Simulation summary

Calculations on an ordered monolayer of C6H6O (R-OH → RO* + H*, R = phenyl, H* on a surface anion) on bare monoclinic WO3(001) (3.69 molecules per nm², 2 per cell) with rev-vdW-DF2 (remark: protons moved, so the layer isn't quite the equation's product) yield a ⟨N_bonds⟩ (molecule–surface) of 1 per molecule and a mean bond length between adsorbate O and surface W of 2.38 Å.

With rev-vdW-DF2, we obtain for an ordered monolayer of the thiol C6H6S (R-SH → RS* + ½ H2, R = phenyl) on bare θ-TaN(0001), ending in Ta (3.84 molecules per nm², 2 per cell) (remark: a ring has leant over, and binds through its carbons) a ⟨N_bonds⟩ (molecule–surface) of 8.5 per molecule, a mean bond length between adsorbate C and surface Ta of 2.47 Å and a mean bond length between adsorbate S and surface Ta of 2.50 Å.

With rev-vdW-DF2, we obtain for an ordered monolayer of the thiol C6H6S (R-SH → RS* + ½ H2, R = phenyl) on bare CoSi2(111), ending in a Si-Co-Si trilayer (coverage 4.1 molecules nm⁻², 2 per surface cell) a ⟨N_bonds⟩ (molecule–surface) of 2 per molecule, a mean bond length between adsorbate S and surface Si of 2.23 Å and a mean bond length between adsorbate S and surface Co of 2.36 Å.

Calculations on an ordered monolayer of the phosphonic acid C7H9O3P (R-PO(OH)2 → RPO3H* + ½ H2, R = benzyl) on clean Ag(111) (coverage 3.97 molecules nm⁻², 2 per surface cell) with rev-vdW-DF2 yield a ⟨N_bonds⟩ (molecule–surface) of 3 per molecule and a mean bond length between adsorbate O and surface Ag of 2.40 Å.

With rev-vdW-DF2, we obtain for an ordered monolayer of the silanetriol C7H10O3Si (O-H* + R-Si(OH)3 → O-Si(OH)2R* + H2O, R = benzyl) on OH-terminated α-quartz SiO₂(0001) with 9.7 geminal OH groups per nm² (coverage 3.25 molecules nm⁻², 2 per surface cell) (remark: the silanes aren't cross-linked) a ⟨N_bonds⟩ (molecule–surface) of 1 per molecule and a mean bond length between adsorbate Si and surface O of 1.66 Å.

Calculations on an ordered monolayer of the phosphonic acid C7H9O3P (R-PO(OH)2 → RPO3H* + H*, R = benzyl, H* on a surface anion) on bare AlN(10-10) (4.32 molecules per nm², 2 per cell) with rev-vdW-DF2 (remark: protons moved, so the layer isn't quite the equation's product; the molecules pull a cation off the surface, and may etch it) yield a ⟨N_bonds⟩ (molecule–surface) of 2.5 per molecule and a mean bond length between adsorbate O and surface Al of 1.77 Å.

Calculations on an ordered monolayer of the phosphonic acid C12H11O3P (R-PO(OH)2 → RPO3H* + ½ H2, R = biphenyl-4-yl) on clean Au(111) (coverage 4.58 molecules nm⁻², 2 per surface cell) with rev-vdW-DF2 (remark: without the herringbone reconstruction) yield a ⟨N_bonds⟩ (molecule–surface) of 2 per molecule and a mean bond length between adsorbate O and surface Au of 2.31 Å.

With rev-vdW-DF2, we obtain for an ordered monolayer of the carboxylic acid C8H8O2 (R-COOH → RCOO* + ½ H2, R = benzyl) on clean W(110) (coverage 3.54 molecules nm⁻², 1 per surface cell) a ⟨N_bonds⟩ (molecule–surface) of 2 per molecule and a mean bond length between adsorbate O and surface W of 2.09 Å.

Calculations on an ordered monolayer of the thiol C6H6S (R-SH → RS* + H*, R = phenyl, H* on a surface anion) on bare tetragonal SrTiO3(001), SrO-ended (2.2 molecules per nm², 2 per cell) with rev-vdW-DF2 yield a ⟨N_bonds⟩ (molecule–surface) of 4 per molecule, a mean bond length between adsorbate S and surface Sr of 3.17 Å and a mean bond length between adsorbate C and surface Sr of 3.12 Å.

With rev-vdW-DF2, we obtain for an ordered monolayer of the phosphonic acid C6H2F5O3P (R-PO(OH)2 → RPO3H* + H*, R = pentafluorophenyl, H* on a surface anion) on clean (-111) surface of monoclinic HfO₂ (coverage 3.44 molecules nm⁻², 3 per surface cell) a ⟨N_bonds⟩ (molecule–surface) of 2 per molecule and a mean bond length between adsorbate O and surface Hf of 2.21 Å.